Calculated properties

CSi3V2Zr3 (P63/mcm) / DFT-PBEsol / magnetic moment 0.00 μB/atom
Cs2MgGe (Cmcm) / DFT-r2SCAN / magnetic moment 0.00 μB/atom